At the HSE06 hybrid DFT level, an ultrathin sheet of GeSb₂Te₄ in R3m, #160 (1 monolayer) (remark: doubtful) shows a valence band maximum below the vacuum level of 4.79 eV.